{"compound": "monoclinic HfO₂", "system": "Al-on-Hf substitution paired with an interstitial H atom, charge -1, spin 1/2, about C1 symmetry, nucleus: Hf with 7 O at 2.06 to 2.28 Å, 3.27 Å from the atom with the most spin", "method": "DFT-HSE06", "remark": "hardly checked against measurements for such a metal; this charge is never the stable one; the orbital term is left out, and may be large; the isotropic part lacks core polarization", "A_iso(¹⁷⁷Hf) [MHz]": -9.61, "¹⁷⁷Hf dipolar HFC A_dip (A∥ = A_iso + 2A_dip) [MHz]": 2.67}